First-principles data

When BeZn3Te4 (space group Pm, No. 6) is calculated with PBEsol (remark: doubtful: it includes the strain energy of another functional's geometry), the ΔE relative to the Cm ordered structure (42% unlike pairs) is 4.185 meV/atom.
We ran r2SCANh on ordered Sc0.25Al0.75N (space group Pm, No. 6) (remark: doubtful: it includes the strain energy of another functional's geometry) and found that its ΔE relative to the Cm ordered structure (42% unlike pairs) is -17.67 meV/atom.
When ordered In0.75Al0.25Sb (space group Cm, No. 8) is calculated with PET-OMAD-S (machine-learned potential), the ΔE relative to the Cm ordered structure (42% unlike pairs) is 3.856 meV/atom.
When Cd4SeTe3 (space group Pm) is calculated with bond-order (force field), the ΔE relative to the Cm ordered structure (42% unlike pairs) is -1.387 meV/atom.
We ran SevenNet-0 (machine-learned potential) on Nb3AsP2 (space group Cm) (Cm order with 50% unlike pairs) and found that its ΔE relative to the Cm ordered structure (42% unlike pairs) is 3.103 meV/atom.
When ordered Mg0.25Zn0.75O (space group Cm, No. 8) (Cm configuration, 46% heteroatomic pairs) is calculated with rigid-ion Morse (force field), the ΔE relative to the Cm ordered structure (42% unlike pairs) is -0.312 meV/atom.
We ran PBE+D4 on ordered In0.25Ga0.75As (space group Pm, No. 6) (remark: doubtful: it includes the strain energy of another functional's geometry) and found that its ΔE relative to the Cm ordered structure (42% unlike pairs) is -2.952 meV/atom.
When Al4PAs3 (space group Amm2) is calculated with GFN1-xTB (tight binding), the ΔE relative to the Cm ordered structure (42% unlike pairs) is 0.345 meV/atom.
When ordered Ga0.75Al0.25Sb (space group Cc, No. 9) is calculated with HSEsol (remark: doubtful: it includes the strain energy of another functional's geometry), the ΔE relative to the Cm ordered structure (42% unlike pairs) is -0.065 meV/atom.
When ordered Ga0.25Al0.75As (space group Cm, No. 8) (Cm configuration, 46% heteroatomic pairs) is calculated with r2SCAN (remark: doubtful: it includes the strain energy of another functional's geometry), the ΔE relative to the Cm ordered structure (42% unlike pairs) is 0.226 meV/atom.
We ran PBEsol on ordered InAs0.25P0.75 (space group Cm, No. 8) (Cm configuration, 46% heteroatomic pairs) (remark: doubtful: it includes the strain energy of another functional's geometry) and found that its ΔE relative to the Cm ordered structure (42% unlike pairs) is -0.869 meV/atom.
When ordered Al0.25Ga0.75As (space group Pm, No. 6) is calculated with PBE+D3(BJ) (remark: doubtful: it includes the strain energy of another functional's geometry), the ΔE relative to the Cm ordered structure (42% unlike pairs) is 0.104 meV/atom.